First-principles data

When PbSi7C8 (P-4m2) is calculated with GGA-PBEsol (remark: without LO-TO splitting), the highest zone-center phonon frequency is 903 cm-1.

When orthorhombic As1 Ga3 N2 (Cmc2_1) is calculated with r2SCAN meta-GGA (remark: without LO-TO splitting), the highest zone-center phonon frequency is 606 cm-1.

When triclinic O11 Sc2 Si3 Sn1 (P1) is calculated with HSE06+D3(BJ), the computed band gap is 5.29 eV.

We ran mBEEF on Cr7Ir (I4/mmm) (remark: doubtful) and found that its density of states within about 0.2 eV of the Fermi level is 0.589 states/eV per atom, its spin polarisation near the Fermi level is 83.56 % and its largest spin moment on one atom is 2.931 μB.

We ran MS1 on tetragonal Nb1 O6 Sr2 Ti1 (I4/m) and found that its volume is 12.7 Å³/atom.

When orthorhombic As1 Ga1 In1 N1 (Pmn2_1) is calculated with vdW-DF3-opt2, the formation energy is -0.15 eV/atom.

We ran HSE06 hybrid DFT on tetragonal ordered Hf0.75Zr0.25O2 (P-4m2) (under biaxial strain of -1.5% in the (100) plane) and found that its computed smallest direct gap is 5.988 eV.

We ran rVV10 on triclinic S1 Se1 (P1) (under biaxial strain of +3% in the (010) plane) (remark: doubtful: it relaxed to a cell whose proportions differ from the given one's by over 8%) and found that its energy relative to the unstrained cell is 7.658 meV/atom and its mean in-plane stress, positive in tension is 1.625 GPa.

When rhombohedral Be1 Cd3 Se3 Te1 (R3m) is calculated with MS2 (remark: doubtful), the hole mass (harmonic mean over directions) is 0.351 m_e.

We ran AM05 on Hf2BiN (P63/mmc) and found that its density of states within about 0.2 eV of the Fermi level is 0.517 states/eV per atom.

We ran HISS on trigonal Ag1 Ni1 Pd1 Sn2 (P3m1) and found that its lowest optical phonon at the zone centre (negative if imaginary) is 94.28 cm⁻¹.

When Heusler HfNi2Al (Fm-3m) is calculated with GGA-PBEsol, the electron-phonon coupling constant λ is 0.663 and the electrons' mean free path at 300 K is 3.034 nm.

We ran r2SCAN meta-GGA on tetragonal Bi1 Mg1 Rb1 (P4/nmm) (under biaxial strain of -1.5% in the (110) plane) (remark: without LO-TO splitting) and found that its highest zone-center phonon frequency is 248 cm-1.

When Au2In2Sb (P-3m1) (-1.5% uniaxial strain along [11-20]) is calculated with HSE06 hybrid DFT, the computed band gap is 0.00 eV.

When VSiSb (P4/nmm) is calculated with PET-MAD-S 1.6 (machine-learned potential) (remark: without LO-TO splitting), the highest zone-center phonon frequency is 390 cm-1.

We ran AM05 on trigonal Be3 Hg1 Se3 Te1 (P3m1) (remark: doubtful: it includes the strain energy of another functional's geometry) and found that its formation energy is -0.42 eV/atom.

We ran GGA-PBEsol on CaNiCu (Imma) and found that its longitudinal speed of sound in a polycrystal is 4.981 km/s, its transverse speed of sound in a polycrystal is 2.628 km/s and its elastic Debye temperature is 350.9 K.

When K2AgYI6 (R3) is calculated with GGA-PBEsol (remark: without LO-TO splitting), the highest zone-center phonon frequency is 156 cm-1.

When monoclinic Cu2 S1 Se3 Si1 Zn1 (Cm) (under biaxial strain of -0.8% in the (001) plane) is calculated with HSE06 hybrid DFT, the computed smallest direct gap is 1.835 eV, the energy relative to the unstrained cell is 0.739 meV/atom and the mean in-plane stress, positive in tension is -0.733 GPa.

We ran HSE06+BSE on triclinic O12 Pb1 Se4 Sn1 (P-1) and found that its binding energy of the lowest direct exciton is 1.031 eV, its energy of the lowest bright exciton is 2.667 eV and its refractive index at 589 nm with excitons is 2.164.

When monoclinic Al1 Cs1 Te2 (C2/c) is calculated with vdW-DF3-opt1 (remark: doubtful: it includes the strain energy of another functional's geometry), the formation energy is -0.85 eV/atom.

When Mg2SiO4 (I-42d) is calculated with r²SCAN+D3(BJ)-ATM, the static dielectric constant is 9.0. Experiment gives Mg2SiO4 (forsterite, orthorhombic, Pnma) a static permittivity of 6.2.

We ran PET-OMat-S (machine-learned potential) on monoclinic Ag2 Cd1 S1 Sn1 Te3 (Cm) (-3% [010] uniaxial strain) and found that its lowest optical phonon at the zone centre (negative if imaginary) is 27.75 cm⁻¹.

We ran GGA-PBEsol on tetragonal Mn1 V2 (I4/mmm) and found that its lowest optical phonon at the zone centre (negative if imaginary) is 229.4 cm⁻¹.